Simulation summary

compound; space group; case; functional; ΔE relative to R3m (form 1) [meV per atom]
15R-ZnS; R3m; started as R3m (form 2); MACE-MPA-0 (machine-learned potential); 0.41